1. HoCo2Si2 (I4/mmm): r2SCAN cell volume per atom 14.2 Å³ per atom
2. Ba3(CN2)2 (P-3m1): r2SCAN+rVV10 cell volume per atom 25.3 Å³ per atom